Computed values

formula & space group & theory & result \\
\hline
CaRhGa3 & I4mm & r²SCAN & density 6.141 g/cm3; mean distance to the closest neighbouring atom 2.589 Å; cell length a 4.227 Å; lattice constant c 10.66 Å; avg. 1NN shell distance (Ga site) 2.553 Å \\
CsScBiH & P3m1 & r²SCAN & static dielectric constant 9 \\
V3C2 & R-3c & GGA-PBEsol & formation energy -0.6 eV/atom \\
TaZrMo2P4 & Pmm2 & GGA-PBEsol & θ_D^el 526.0 K \\